DFT results

Calculations on the oxygen vacancy adjacent to a zinc-on-gallium antisite defect in IGZO (No. 10) (Ga and Zn ordered in rows, charge -1, on the O site with 2 Ga at 1.88 to 2.15 Å and 2 Zn at 1.97 Å, atom: Zn with 4 O at 2.04 to 2.21 Å, part of the defect) with HSE06 ΔSCF on r2SCAN geometries (remark: such values missed their lab check, which had only other elements) yield a Zn 2p binding energy shift with respect to the pristine bulk of -0.52 eV.

With DFT (r2SCAN), we obtain for the C11b MoSi2(110)/TiN(111)/C11b MoSi2(110) junction with 11 atomic layers of N-terminated rock-salt TiN (bottom-up layer order, 3:7:3 surface meshes in the common cell, largest strain 0.8%, in-plane misorientation of close-packed rows 19° between layers 1 and 2 and 19° between layers 2 and 3) (remark: an idealized interface) an interplanar spacing across the interface between the lower MoSi2 and the TiN of 1.66 Å, a shortest Si-N distance across the bottom TiN/MoSi2 interface of 1.82 Å, a shortest Si-Ti distance across the bottom TiN/MoSi2 interface of 2.98 Å, a shortest Mo-N distance across the bottom TiN/MoSi2 interface of 2.11 Å and a shortest Mo-Ti distance across the bottom TiN/MoSi2 interface of 2.80 Å.

Calculations on a C atom (bonded to O, and to Ni of the surface) of intact adsorbed CO on bare (010) surface of NiSi (space group Pnma, b < a and b < c) (surface coverage 0.89 nm⁻²) with PBEsol ΔSCF on r2SCAN+rVV10 geometries (remark: its lab check passed, but had no case like this; the thin slab distorts; the surface is metastable, as it has a lower form) yield a C 1s core-level binding energy relative to EF (calibrated against one experimental peak) of 286.24 eV.

Calculations on the gas-phase reaction RuBr4 → RuBr3 + Br with a collision-limit estimate on ωB97M-V//PBE0-D3(BJ) (remark: not checked against measurements; unsure, as CCSD(T) disagrees) yield a log10 of the upper-bound first-order rate constant (s⁻¹) in the high-pressure limit at 200 °C of -1.7, a log10 of the upper-bound first-order rate constant (s⁻¹) in the high-pressure limit at 300 °C of 1.8 and a log10 of the upper-bound first-order rate constant (s⁻¹) in the high-pressure limit at 400 °C of 4.3.

Calculations on an O vacancy holding two H in amorphous In-Ga-Zn oxide (In:Ga:Zn = 10:1:1) (sample of 7 electron-trapping sites, Fermi energy at the conduction band edge) with HSE06 (relaxed in HSE06) (remark: a learned potential made the glass; not checked against measurements) yield a percentage of sites favoring the +2 charge state energetically of 100 %.

With harmonic transition-state theory on optB88-vdW//rev-vdW-DF2, we obtain for the splitting of adsorbed SiI2N(C(CH3)(NCH3))(CH3) into surface-bound SiI2 and N,N'-dimethylacetamidinate fragments on the CoSi2(111) face terminated by silicon (Me-amd: N,N'-dimethylacetamidinate) (remark: the same calculation in rev-vdW-DF2 missed its lab check on barriers) a base-10 logarithm of the forward reaction rate constant in s⁻¹ at 200 °C of 4.9, a base-10 logarithm of the forward reaction rate constant in s⁻¹ at 300 °C of 6.2, a base-10 logarithm of the forward reaction rate constant in s⁻¹ at 400 °C of 7.1 and a log10(k_rev/s⁻¹) at 300 °C, per site at unit coverages of 8.1.

With DFT (PBEsol), we obtain for the solute Mn on the (111) surface of Cu (Fm-3m) (unreconstructed, with the A step (close-packed, with a square microfacet), on the vicinal (557) surface with terraces 12.4 Å wide, one Mn per 7.6 Å of step, with Mn attached to the step as an adatom) a Mn magnetic moment of 4.1 μB.

Calculations on an O atom (bonded to 4 In at 2.14 to 2.23 Å) (the higher in coupling of 2 such) in amorphous In2O3 (defect-free, quenched sample 3) with HSE06 on r2SCAN geometries (remark: such values missed their lab check; a learned potential made the glass; the sign means little, as η is near 1) yield an oxygen-17 quadrupolar coupling C_Q of 1.70 MHz.

With HSE06 on r2SCAN geometries, we obtain for the 36 Ga atoms in amorphous gallium-zinc oxide (1:1 Ga:Zn) (quenched, defect-free, sample ID 2) (remark: such values missed their lab check; a learned potential made the glass) a mean abs(C_Q) of Ga-71 over all sites of 17.5 MHz, a magnitude of the ⁷¹Ga quadrupole coupling constant C_Q averaged over the 27 atoms with 4 O nearest neighbors of 16.7 MHz and a magnitude of the ⁷¹Ga quadrupole coupling constant C_Q averaged over the 9 atoms with 5 O nearest neighbors of 20.0 MHz.

With hybrid DFT (HSE06), we obtain for Hf0.5Zr0.5O2:Sc (Pca2₁, 12.5% cation-site substitution, 3.12% of O sites vacant for charge balance) (0 GPa, Hf14Zr14Sc4O62 quasirandom supercell, single configuration, single domain, 1-axis on the long axis, 3-axis on the polarization vector as defined from cubic fluorite) (remark: not checked against measurements) a stiffness matrix element C44 of 74 GPa, a stiffness matrix element C55 of 54 GPa and a stiffness matrix element C66 of 91 GPa.

Calculations on the gas-phase electron-impact dissociative ionization TeF + e⁻ → Te⁺ + F + 2e⁻ with r2SCAN-D4//ωB97X-D3(BJ) (remark: not checked against measurements) yield a reaction threshold energy from thermochemistry at 0 K of 12.55 eV.

Calculations on the etch step (*O)2SiF2 + HBr(g) → (*O)SiBrF2 + *OH (HBr breaking the Si-O back bond; once the site has reacted with 1 HF) on amorphous SiO2 with a surface OH density of 4.1 nm⁻² (at the silicon atom that originally has 1.57 and 1.58 Å Si-F bonds and 1.60 and 1.61 Å Si-O bonds, losing the 1.61 Å bond, 1.45 nm² per cell) with r2SCAN+rVV10 (remark: one patch of a glass that a learned potential made; one site of one small amorphous model; the surface is metastable, as it has a lower form) yield a r(Si–Br) (newly formed bond, product) of 2.18 Å and a r(O–H) (newly formed bond, product) of 0.97 Å.

Calculations on the gallium vacancy adjacent to an oxygen-on-phosphorus substitution in zinc-blende gallium phosphide (charge-state-specific ground-state geometry) with DD-r2SCAN (remark: not checked against measurements) yield an algebraically smallest eigenvalue of Pij, the elastic dipole tensor, in the -2 charge state with EF at the valence-band edge (positive if the crystal expands) of -16.1 eV, an intermediate principal double-force moment of the defect (elastic dipole, positive = expansive), charge -2, Fermi level at the top of the valence band of -16.1 eV and a P1 in the -2 charge state for EF = Ev (elastic dipole principal values ordered P1 ≥ P2 ≥ P3, positive for dilatation of the crystal) of -8.6 eV.

With DFT (r2SCAN), we obtain for ZnO (wurtzite) (single-domain (0001) epitaxial film, +3% in-plane biaxial strain) (remark: not checked against measurements) a piezoelectric constant e33 of 1.77 C/m², a piezoelectric constant e31 of -0.38 C/m², a piezoelectric constant e15 of -0.38 C/m² and an effective e31 of a clamped film of -1.52 C/m².

Calculations on the reaction Si(nPr)Cl3 → Si(nPr)Cl2* + Cl* (Si(nPr)Cl3 = trichloro(propyl)silane) on amorphous Al2O3 with 7.2 OH/nm² (1.11 nm² surface unit cell) with optB88-vdW//r2SCAN+rVV10 (remark: r2SCAN+rVV10 missed its lab check on barriers; includes a surface proton's move; one patch of a glass that a learned potential made; the slab has a lower form) yield an Ea from the adsorbed state of 0.85 eV.

With RPBE//rev-vdW-DF2, we obtain for cyclo[CCHCH(O)CHCHCH]_ad + O_ad → cyclo[CCH(O)CHCCHCH]_ad + OH_ad on the (110) surface of W (remark: not checked against measurements) a reaction energy at infinite separation of the adsorbed species of 1.52 eV.

With DFT-LDA, we obtain for Ga-substituted wurtzite Al0.67Sc0.33N (8.33% cation-site substitution) ((0001) growth plane, -3% biaxial strain, disorder represented by a single quasi-random Al28Sc16Ga4N48 supercell) (remark: the same calculation in HSE06 missed its lab check) a calculated energy gap (counting any defect levels) of 3.5 eV.

With DFT (r2SCAN), we obtain for In migration by the interstitial mechanism in monoclinic HfO2 (P21/c) (path: the lowest for long-range travel within one plane, charge +3) (remark: a rival form or path lies close; it may have changed its form; not checked against measurements) an Em at +2% biaxial (001) in-plane strain of 2.289 eV.

Calculations on rhenium at the coincidence boundary joining the (110) planes of molybdenum and body-centred cubic tantalum (1 solute per 0.63 nm², 9:8 surface unit cell match, twist angle 19.5°, Ta strain 1.1% and 1.1%) with DFT (PBEsol) (remark: the same calculation in r2SCAN missed its lab check; an idealized interface, with no sites tried inside the Ta; an atom of the conductor has entered the other material) yield a Δ(2γ_int) per solute atom in the Rice-Wang model, solute on the Mo fracture surface (negative = embrittling) of 0.27 eV.

With ωB97M-V/SMD//B3LYP-D4, we obtain for the second intermediate in the aqueous cleavage of the Zn-O bond of Zn(OH)(H2O)2-OSn(OH)3 (a cluster model of an oxide of In, Ga, Zn or Sn, such as IGZO or ITO) by oxalic acid (3 further explicit waters, etchant at 1 mol/L, a path on which the metal first binds the new group; at this point: with the bond whole and a new group other than water on the metal) a bond order (Wiberg) of the Zn–O linkage to the departing fragment of 0.13, an IAO charge on the central Zn atom of 1.57 e and a leaving O atom charge (IAO) of -0.95 e.

Calculations on a shorted capacitor of wurtzite AlN (0001) between Ti-ended TiN(111) electrodes (6 cation planes thick, rock-salt TiN strained to fit the film, abrupt single-domain model) with RPBE on r2SCAN+rVV10 geometries (remark: not checked against measurements; the film is so thin that its interfaces distort its middle; sensitive to spin) yield an internal electric field along the film normal (positive along the polarization) of 2.1 MV/cm.

Calculations on amorphous indium gallium zinc oxide with an atomic ratio of In:Ga:Zn = 2:2:1 (defectless) with LAK ΔSCF on r2SCAN geometries (remark: such values missed their lab check; a learned potential made the glass) yield a change in the mean binding-energy difference O 1s less Ga 2p (relative to crystalline β-Ga2O3, mean over 8 quenched samples) of -0.28 eV, a change in the mean binding-energy difference O 1s less Ga 2p (relative to crystalline β-Ga2O3, lowest of 8 quenched samples) of -0.40 eV, a change in the mean binding-energy difference O 1s less Ga 2p (relative to crystalline β-Ga2O3, highest of 8 quenched samples) of -0.21 eV, a 1-sigma scatter of the change in the average XPS binding energy difference O 1s − Ga 2p (8 quenched samples) of 0.05 eV, a change in the mean binding-energy difference O 1s less In 3d (relative to crystalline In2O3, mean over 8 quenched samples) of 0.08 eV and a change in the mean binding-energy difference O 1s less In 3d (relative to crystalline In2O3, lowest of 8 quenched samples) of -0.01 eV.

Calculations on monoclinic Hf0.5Zr0.5O2 of space group P21/c doped with Gd (3.12% of cation sites) and Ga (3.12% of cation sites), compensated by vacancies on 1.56% of O sites (unstressed, disorder represented by a single Hf15Zr15GdGaO63 quasirandom cell) with r2SCAN+rVV10 (remark: not checked against measurements) yield an energy difference from the polar Pca2_1 phase, E − E(Pca2_1) of -30.6 meV per formula unit.

With ωB97M(2)//PBE0-D3(BJ), we obtain for the gas-phase reaction Si(NMe2)3(NEtMe) → Si(NHMe)(NMe2)3 + C2H4 (remark: not checked against measurements) a ΔH(298 K) of reaction of 83.8 kJ/mol.

With PBEsol ΔSCF on r2SCAN geometries, we obtain for a vacancy of La next to a vacancy of O in rhombohedral LaAlO3 (R-3c) (charge -1, atom: Al with 6 O at 1.86 to 1.95 Å, 3.2 Å from the defect) (remark: such values missed their lab check, which had only other elements) an Al 2p binding energy shift with respect to the pristine bulk of -0.12 eV.

Calculations on the reaction SiF2BrI(g) → SiF2I(g) + Br(g) with CCSD(T)//ωB97X-D3(BJ) (remark: not checked against measurements) yield a bond cleavage energy at 0 K of 4.01 eV.

With binary-encounter-Bethe (BEB) theory on Hartree-Fock orbitals with an ωB97M-V threshold, we obtain for gaseous HfCp(NMe2) (name: (cyclopentadienyl)(dimethylamido)hafnium) (remark: not checked against measurements; Hartree-Fock's electronic state may differ from DFT's; spin-contaminated) a total electron-impact ionization cross section at 8 eV of 1.00 Å², a total electron-impact ionization cross section at 10 eV of 2.38 Å², a total electron-impact ionization cross section at 12 eV of 4.12 Å², a total electron-impact ionization cross section at 15 eV of 6.61 Å², a total electron-impact ionization cross section at 20 eV of 11.5 Å² and a total electron-impact ionization cross section at 30 eV of 18.4 Å².

With harmonic transition-state theory on RPBE//rev-vdW-DF2, we obtain for the dissociation of adsorbed BH into adsorbed B and H on Ir(211) with 14.6 preadsorbed F atoms per nm² (1.09 nm² surface supercell) (remark: the layer rearranges into a higher form than its reference, and a lower one may exist; an adsorbed state may be short-lived; the layer has a lower arrangement that the search missed; the layer rearranges into a lower form than its reference; the products may have a lower form, or attract) a log10(k_rev/s⁻¹) at 300 °C, per site at unit coverages of 13.1.

Calculations on the gas-phase dissociative ionization e⁻ + SbMe2(NHMe) → SbMe2 + NHMe⁺ (rearranged) + 2 e⁻ with r2SCAN-D4//ωB97X-D3(BJ) (remark: not checked against measurements) yield a reaction threshold energy from thermochemistry at 0 K of 8.45 eV.

With HSE06-D3(BJ)//r2SCAN+rVV10, we obtain for the reaction O-H* + HfCl4 → O-HfCl3* + HCl at a full inhibitor layer of (dimethylamino)trimethylsilane (bound by SiMe3(NMe2) + H* → SiC3H9* + C2H7N; 2.0 per nm²), less one molecule per cell, on OH/NH-covered β-Si3N4(0001), with 6.0 OH nm⁻² and 6.0 NH nm⁻² (1.50 nm² surface unit cell) (remark: not checked against measurements; the slab has a lower form) an overall reaction energy, separated reactants to separated products of -0.42 eV.

Calculations on CH3CC adsorbed on the Si-terminated TaSi2(10-12) surface with r2SCAN+rVV10//rev-vdW-DF2 (remark: the same calculation in rev-vdW-DF2 missed its lab check) yield an E_f (vs. CH4(g), H2(g)) of 2.94 eV.

Calculations on the gas-phase reaction Ge(tfac)2 → Ge(tfac) + tfac (tfac: trifluoroacetylacetonato) with a collision-limit estimate on ωB97M(2)//PBE0-D3(BJ) (remark: not checked against measurements) yield a log10 of the upper-bound first-order rate constant (s⁻¹) in the high-pressure limit at 200 °C of -16.8, a log10 of the upper-bound first-order rate constant (s⁻¹) in the high-pressure limit at 300 °C of -10.1 and a log10 of the upper-bound first-order rate constant (s⁻¹) in the high-pressure limit at 400 °C of -5.5.